Computed values

Calculations on a (100)-oriented surface of Ge1 O8 Sr1 V2 in C2/m (8.4 Å thick film) with GGA-PBEsol yield an electron affinity of 5.37 eV. Calculations on a (10-10)-oriented surface of Pb3 Se2 Te1 in P-3m1 (11.4 Å thick film) with HSE12s yield an electron affinity of 3.92 eV. Calculations on a (010)-oriented surface of La1 N2 O1 Ta1 in P21/m (3.9 Å thick film) with GGA-PBEsol yield an electron affinity of 1.66 eV. Calculations on a (001)-oriented surface of Cd1 Ge1 K2 Se4 in I-42m (10.2 Å thick film) with GGA-PBEsol yield an electron affinity of 5.21 eV.